{"formula": "orthorhombic ordered Mg0.5Zn0.5Sb2", "sg": "F222", "case": "temperature: 600, bands: hse06, carriers: holes, doping: 19", "xc": "perturbation theory (r2SCAN)", "electronic permittivity, as AMSET was given it": 18.1}
{"formula": "rhombohedral CaHf5TiTaCo7Sb8", "sg": "R3m", "xc": "r2SCAN", "net magnetic moment [μB/atom]": 0.00}
{"formula": "orthorhombic CsDySb2Te5", "sg": "Pnma", "case": "temperature: 300", "xc": "r2SCAN+rVV10", "lattice thermal conductivity along c at 300 K by the Boltzmann equation in r2SCAN [W/(m K)]": 0.33}
{"formula": "orthorhombic La2TiO5", "case": "temperature: 300", "xc": "r2SCAN+rVV10", "lattice thermal conductivity along c at 300 K by the Boltzmann equation in r2SCAN [W/(m K)]": 2.02}
{"formula": "monoclinic TaOCl3", "sg": "P21/m", "xc": "r2SCAN+rVV10", "volume [Å³/atom]": 24.7}
{"formula": "trigonal YAgS2", "sg": "P-3m1", "case": "element: Ag", "xc": "r2SCAN+rVV10, harmonic", "root-mean-square displacement of Ag along one axis at 298 K by r2SCAN with dispersion forces [Å]": 0.202}
{"formula": "orthorhombic La3InPo6", "sg": "Cmc21", "xc": "r2SCAN", "shear modulus [GPa]": 15, "Young's modulus [GPa]": 38}
{"formula": "rhombohedral Na2LiMgB6C6", "sg": "R3", "xc": "isotropic Eliashberg theory in r2SCAN", "superconducting temperature by isotropic Eliashberg theory [K]": 35.3}
{"formula": "orthorhombic LaAsSe", "sg": "Pnma", "xc": "r2SCAN+rVV10", "density [g/cm³]": 6.30, "energy above competing phases [meV/atom]": -77, "cohesive energy [eV/atom]": 5.14}
{"formula": "tetragonal Ba3Pb4Zr2O7S4", "sg": "I4/mmm", "xc": "r2SCAN", "net magnetic moment [μB/atom]": 0.00}
{"formula": "monoclinic U2Cr2C3", "sg": "C2/m", "xc": "r2SCAN", "remark": "the magnetic order is undecided", "net magnetic moment [μB/atom]": 0.00}
{"formula": "tetragonal ordered MgSe0.5S0.5", "sg": "P-4m2", "case": "temperature: 300", "xc": "HSE06", "lattice thermal conductivity along c at 300 K by the Boltzmann equation in HSE06 [W/(m K)]": 17.38}
{"formula": "cubic Ba2AuP", "sg": "Fm-3m", "case": "temperature: 300", "xc": "Boltzmann equation in PET-MAD, on a structure that the potential relaxed and DFT didn't", "share of the lattice thermal conductivity that is tunnelling between modes at 300 K by the Boltzmann equation in a learned potential [%]": 11.14, "share of the heat-carrying phonons' scattering that is by four-phonon collisions at 300 K by the Boltzmann equation in a learned potential [%]": 17.9, "free path beyond which half of the heat is carried at 300 K by the Boltzmann equation in a learned potential [nm]": 4.3, "lattice thermal conductivity along a at 300 K by the Boltzmann equation in a learned potential [W/(m K)]": 1.21, "lattice thermal conductivity along b at 300 K by the Boltzmann equation in a learned potential [W/(m K)]": 1.21, "lattice thermal conductivity along c at 300 K by the Boltzmann equation in a learned potential [W/(m K)]": 1.21}
{"formula": "BiAsTeSeS", "sg": "R3m", "case": "(01-15) surface", "xc": "r2SCAN+rVV10", "remark": "perhaps lowered by a distortion", "surface energy [J/m2]": 0.27}
{"formula": "tetragonal ZnPdO2", "sg": "P42/mmc", "case": "temperature: 900, bands: hse06, carriers: electrons, doping: 19", "xc": "perturbation theory (r2SCAN)", "electronic permittivity, as AMSET was given it": 6.4}
{"formula": "monoclinic V2O5", "sg": "C2", "xc": "r2SCAN+rVV10", "formation energy [eV/atom]": -2.46, "observed": "V2O5 (Pmmn): formation enthalpy = -373 kcal/mol (298 K)"}